bare Mo(110), surface Mo atom (bonded to 10 Mo, and to Ti of the adsorbate; level with the adsorbate-free surface's top heavy atom; one of 2 alike) beside the adsorbed product of the step TiCl2* → TiCl* + Cl* (earlier: TiCl4 dissociates at its bond to Cl, then the fragment gives Cl to the face), coverage 0.89 per nm² / r²SCAN on r²SCAN+rVV10 geometries (remark: the product may have lower forms) / atoms-in-molecules (AIM) charge on Mo in the ground state: -0.22 e / Bader charge of Mo with the core hole (hole charge included): -0.68 e / initial-state Mo 3d5/2 CLS range over like atoms (max − min): 0.06 eV